DFT results

formula  space group  functional  remark  result
V2O2F3  P-1  r2SCAN+U  -  formation energy -2.88 eV atom⁻¹
CaYNi2  No. 38  r²SCAN  -  worst-axis resistivity scaling figure of merit ρ0 × λ 41.8 ×10⁻¹⁶ Ω m²
CmCoH4  No. 63  r²SCAN  -  calculated Eg^SOC 0.43 eV
HoAu2In  No. 225  r²SCAN  -  Ho 5d PDOS at EF (states/eV/Ho atom) 0.66; Au 5d PDOS at EF (states/eV/Au atom) 0.085; In 5s PDOS at EF (states/eV/In atom) 0.036; In 5p PDOS at EF (states/eV/In atom) 0.45
K4BaBr6  No. 63  r2SCAN+rVV10  -  energy separation between the two highest valence bands 0.00 eV
TiSiAs  No. 129  r²SCAN  -  color coordinate L* 76; a* value -3; CIELAB yellow-blue coordinate b* -3; CIELAB chroma C* 4
YbNiSn  No. 62  r²SCAN  -  400–700 nm absorption cross section per volume of a sphere in water in the small-particle limit 21 μm²/μm³; 700–1350 nm absorption cross section per volume of a sphere in water in the small-particle limit 7.4 μm²/μm³
NaFeP2O6F2  No. 14  r2SCAN+U shifted to the HSE06 gap  -  direct absorption onset at α = 1 μm⁻¹ 4.16 eV; calculated onset–gap separation (E_onset − E_gap) 0.07 eV; direct absorption onset at α = 10 μm⁻¹ 4.39 eV; linear absorption coefficient (direct transitions, 589 nm) 0.00 per μm; theoretical maximum power conversion efficiency of a 0.5 μm thick solar cell from direct absorption 0.0 %
Ti4V2Mo  No. 166  r²SCAN  metallic, and in good metals electrons carry most of the heat  bulk-to-shear modulus ratio 2.74; longitudinal wave velocity 5.78 km/s; vt 2.86 km/s; Debye sound velocity vD 3.21 km/s; ΘD 380 K; lower limit of lattice thermal conductivity 1.0 W/(m K)
AuSeO3  No. 2  r2SCAN+rVV10  -  effective mass of holes at 5° to the b-axis 1.3 m_e; m* of holes at 5° from the normal to (100) 3.4 m_e; hole effective mass at 9° from the c* axis 7.9 m_e
Sc2BrCl2  No. 12  r2SCAN+rVV10  -  average volume of scandium atoms by Bader partitioning 15.6 Å3; average volume of bromine atoms by Bader partitioning 33.7 Å3; average volume of chlorine atoms by Bader partitioning 30.3 Å3
Zr2MnIr  No. 123  r²SCAN  -  mean atoms-in-molecules (AIM) charge on Zr 1.38 e; mean atoms-in-molecules (AIM) charge on Mn -0.65 e; mean atoms-in-molecules (AIM) charge on Ir -2.11 e
Ce2Ac2O7  No. 227  r2SCAN shifted to the HSE06 gap  -  static refractive index n(0) 2.06; electronic contribution to the dielectric constant 4.23; real refractive index (589 nm) 2.11; Abbe coefficient 25; direct absorption onset at α = 1 μm⁻¹ 4.24 eV; calculated onset–gap separation (E_onset − E_gap) 0.17 eV
Pd2AgZn9  No. 123  r²SCAN  -  Re(ε) at 633 nm -14; imaginary permittivity ε″ at 633 nm 15
InIr4Se8  No. 216  r²SCAN  -  DOS at EF 0.64 per eV per atom
Co3O2F4  P21/c  r2SCAN+U  -  mean atoms-in-molecules (AIM) charge on Co 1.71 e; mean atoms-in-molecules (AIM) charge on O -1.05 e; mean atoms-in-molecules (AIM) charge on F -0.76 e
IrInGa2  No. 63  r²SCAN  -  bare Drude plasma energy 4.55 eV; lowest bare plasma energy over all polarisations 3.14 eV; lowest plasmon excitation energy 14.87 eV; αs (opaque sample) 43 %; light transmittance τv of a 10 nm layer 25 %; spectral width of the hyperbolic regime 0.00 eV
Ti6CuSn2  No. 189  r²SCAN  -  DOS at EF 0.61 per eV per atom
BaSn4(PO4)6  No. 148  r²SCAN  -  mean atoms-in-molecules (AIM) charge on Ba 1.70 e; mean atoms-in-molecules (AIM) charge on Sn 2.77 e; mean atoms-in-molecules (AIM) charge on P 3.91 e; mean atoms-in-molecules (AIM) charge on O -1.51 e
Y2Rh3IrSi4  No. 115  r²SCAN  metallic, and in good metals electrons carry most of the heat  bulk-to-shear modulus ratio 1.69; longitudinal wave velocity 6.15 km/s; vt 3.54 km/s; Debye sound velocity vD 3.93 km/s; ΘD 461 K; lower limit of lattice thermal conductivity 1.1 W/(m K)
NbSeS  R3m  r2SCAN+rVV10  -  average volume per atom 21.0 A^3/atom
CuPd3O8  No. 12  r2SCAN+rVV10 shifted to the HSE06 gap  -  static refractive index n(0) 3.46; electronic contribution to the dielectric constant 12.0; real refractive index (589 nm) 3.24; birefringence Δn at long wavelengths 0.771; birefringence (λ = 589 nm) 1.429; direct absorption onset at α = 1 μm⁻¹ 1.08 eV
V5Fe4Ru  No. 123  r²SCAN  -  average volume of vanadium atoms by Bader partitioning 10.4 Å3; average volume of iron atoms by Bader partitioning 14.4 Å3; average volume of ruthenium atoms by Bader partitioning 17.7 Å3
Ra3In2UO9  No. 164  r²SCAN  -  minimum U–O interatomic distance 2.09 Å; minimum In–O interatomic distance 2.12 Å; minimum Ra–O interatomic distance 2.91 Å